Simulation summary

tetragonal actinium sesquisulfide (I-42d, no. 122)
functional: hybrid DFT (HSE06)
net magnetic moment: 0.00 μB per atom

monoclinic Mo15CdMg8O32 (Cm, no. 8), carriers: electrons
functional: HSE06 with spin-orbit coupling where it matters, over all directions
remark: without spin-orbit coupling
mean electron effective mass: 15.51 electron masses

hexagonal Co3YB2(11-21) (P6/mmm, no. 191)
functional: RPBE
remark: on (11−21), next to B, Co and Y
barrier to splitting adsorbed N2 in RPBE: 0.19 eV
energy of N2's fragments side by side in RPBE: -2.50 eV

rhombohedral tungstia (R3c, no. 161)
functional: hybrid DFT (HSE06)
computed band gap: 3.53 eV
expt.: WO3 (phase not stated): band gap = 2.6 eV (direct)